DFT results

- TaNb3As2Sb2 [Cm]: GGA-PBEsol volume 19 Å³ per atom
- L12 Ni₃Sn [Pm3̄m]: DFT-LDA density of states within about 0.2 eV of the Fermi level 0.650 states/eV per atom, mean Fermi velocity 1.596 10⁵ m/s
- PtTi [C2/m]: HSE06 hybrid DFT (remark: doubtful: it includes the strain energy of another functional's geometry) energy of formation -0.9 eV per atom
- LaMg5Ga2 [Immm]: GGA-PBEsol density of states within about 0.2 eV of the Fermi level 0.405 states/eV per atom
- MgHfCu4 [F-43m]: r2SCAN meta-GGA energy of formation -0.1 eV per atom
- Mo₂Ge₃ [C2/m]: r2SCAN meta-GGA density of states within about 0.2 eV of the Fermi level 0.418 states/eV per atom
- Cu4Zn5 [I4/mmm], -1% biaxial strain in the (001) plane: r2SCAN meta-GGA volume 13 Å³ per atom
- CaAlCl6 [Fm-3m]: PET-MAD-S 1.6 (machine-learned potential) bulk modulus 30 GPa
- silver tricyanomethanide [Ima2]: rev-vdW-DF2 energy of formation 0.5 eV per atom
- IrPtNi2Al4 [R-3m]: DFT-LDA density of states within about 0.2 eV of the Fermi level 0.394 states/eV per atom
- Ru₅Ni₂Si₂Ge₂ [P3m1], at the lattice parameters of Co₅Ni₂Si₂Ge₂: revTPSS density of states within about 0.4 eV of the Fermi level 0.651 states/eV per atom
- orthorhombic MnAl₆, under +3.6% shear between [001] and [100]: r2SCAN-L theoretical band gap 0.0 eV [experiment: unstrained MnAl6 (Cmcm): band gap 0 eV (metallic, no gap)]
- Cs₂Na₂Mg₄Sb₃As [I4mm]: HISS mean electron mass 0.20 electron masses
- ordered Hf₀.₅Ti₀.₅Cr₂ [Pmma]: GGA-PBEsol volume 14 Å³ per atom
- MnFe₂In [P4/mmm]: r2SCAN meta-GGA elastic constant C33 164.5 GPa, elastic constant C44 66.17 GPa, largest spin moment on one atom 3.574 μB, orbital moment of the most magnetic element 0.005 μB
- BaRh₃Cd₂ [P6/mmm]: GGA-PBEsol lowest optical phonon at the zone centre (negative if imaginary) -60.93 cm⁻¹